r2SCAN predicts that AuCuGe (P4/nmm, tetragonal) has a small-sphere absorption in water over the 400–700 nm range of 12 μm²/μm³ and a small-sphere absorption in water over the 700–1350 nm range of 3.3 μm²/μm³.
r2SCAN predicts that B4Cl5La4 (C2/m, monoclinic) has a small-sphere absorption in water over the 400–700 nm range of 14 μm²/μm³ and a small-sphere absorption in water over the 700–1350 nm range of 11 μm²/μm³.
r2SCAN+rVV10 gives Cu2GeSiTe4 (Fmm2) a small-sphere absorption in water over the 400–700 nm range of 8.3 μm²/μm³ and a small-sphere absorption in water over the 700–1350 nm range of 3.1 μm²/μm³.
r2SCAN predicts that La6Mg5Y (Cmmm, orthorhombic) has a small-sphere absorption in water over the 400–700 nm range of 21 μm²/μm³ and a small-sphere absorption in water over the 700–1350 nm range of 4.7 μm²/μm³.
r2SCAN gives Ag7CaZn5 (Imm2, orthorhombic) a small-sphere absorption in water over the 400–700 nm range of 17 μm²/μm³ and a small-sphere absorption in water over the 700–1350 nm range of 2.3 μm²/μm³.
r2SCAN predicts that CrMo2Ta (P4mm, tetragonal) has a small-sphere absorption in water over the 400–700 nm range of 9.3 μm²/μm³ and a small-sphere absorption in water over the 700–1350 nm range of 4.0 μm²/μm³.
r2SCAN predicts that TaNbPt2 (Cmmm) has a small-sphere absorption in water over the 400–700 nm range of 13 μm²/μm³ and a small-sphere absorption in water over the 700–1350 nm range of 4.3 μm²/μm³.
r2SCAN gives AgBaSi2 (Cmcm, orthorhombic) a small-sphere absorption in water over the 400–700 nm range of 15 μm²/μm³ and a small-sphere absorption in water over the 700–1350 nm range of 8.6 μm²/μm³.
r2SCAN gives ordered SrMg0.2Zn0.8 (P4/mmm, tetragonal) a small-sphere absorption in water over the 400–700 nm range of 38 μm²/μm³ and a small-sphere absorption in water over the 700–1350 nm range of 7.5 μm²/μm³.
r2SCAN predicts that Co4Fe3Rh (P4/mmm, tetragonal) has a small-sphere absorption in water over the 400–700 nm range of 13 μm²/μm³ and a small-sphere absorption in water over the 700–1350 nm range of 5.0 μm²/μm³.
r2SCAN predicts that CdO8PbTl4 (R3m, rhombohedral) has a small-sphere absorption in water over the 400–700 nm range of 3.7 μm²/μm³ and a small-sphere absorption in water over the 700–1350 nm range of 19 μm²/μm³.
r2SCAN gives Pd3PtSi2 (Pmc21, orthorhombic) a small-sphere absorption in water over the 400–700 nm range of 14 μm²/μm³ and a small-sphere absorption in water over the 700–1350 nm range of 4.8 μm²/μm³.
r2SCAN gives CoCrTi2 (Fm-3m, cubic) a small-sphere absorption in water over the 400–700 nm range of 13 μm²/μm³ and a small-sphere absorption in water over the 700–1350 nm range of 4.5 μm²/μm³.
r2SCAN predicts that Al4GePt3Y2 (P-4m2, tetragonal) has a small-sphere absorption in water over the 400–700 nm range of 21 μm²/μm³ and a small-sphere absorption in water over the 700–1350 nm range of 5.4 μm²/μm³.
r2SCAN predicts that ordered Hf0.5Zr0.5PS (Imm2, orthorhombic) has a small-sphere absorption in water over the 400–700 nm range of 5.2 μm²/μm³ and a small-sphere absorption in water over the 700–1350 nm range of 5.8 μm²/μm³.
r2SCAN gives GeP2Zr6 (P-62m, hexagonal) a small-sphere absorption in water over the 400–700 nm range of 18 μm²/μm³ and a small-sphere absorption in water over the 700–1350 nm range of 3.1 μm²/μm³.
r2SCAN predicts that HfRh9Sc2 (P4/mmm, tetragonal) has a small-sphere absorption in water over the 400–700 nm range of 15 μm²/μm³ and a small-sphere absorption in water over the 700–1350 nm range of 2.3 μm²/μm³.
r2SCAN+rVV10 predicts that C10H8BrS8 (C2/c, monoclinic) has a small-sphere absorption in water over the 400–700 nm range of 3.4 μm²/μm³ and a small-sphere absorption in water over the 700–1350 nm range of 5.0 μm²/μm³.
r2SCAN gives Al9CaCu2 (I41/amd, tetragonal) a small-sphere absorption in water over the 400–700 nm range of 8.1 μm²/μm³ and a small-sphere absorption in water over the 700–1350 nm range of 1.8 μm²/μm³.
r2SCAN gives Ga2La2Ni4Sr (C2/m, monoclinic) a small-sphere absorption in water over the 400–700 nm range of 18 μm²/μm³ and a small-sphere absorption in water over the 700–1350 nm range of 5.7 μm²/μm³.
r2SCAN predicts that Ca2NiP2 (C2/m) has a small-sphere absorption in water over the 400–700 nm range of 17 μm²/μm³ and a small-sphere absorption in water over the 700–1350 nm range of 7.6 μm²/μm³.
r2SCAN gives Mo2Si5Ti4 (Ibam, orthorhombic) a small-sphere absorption in water over the 400–700 nm range of 12 μm²/μm³ and a small-sphere absorption in water over the 700–1350 nm range of 5.1 μm²/μm³.
r2SCAN predicts that CuPt5 (C2/m, monoclinic) has a small-sphere absorption in water over the 400–700 nm range of 13 μm²/μm³ and a small-sphere absorption in water over the 700–1350 nm range of 2.0 μm²/μm³.
r2SCAN gives Sc4BiAs2 (Cmcm) a small-sphere absorption in water over the 400–700 nm range of 12 μm²/μm³ and a small-sphere absorption in water over the 700–1350 nm range of 7.0 μm²/μm³.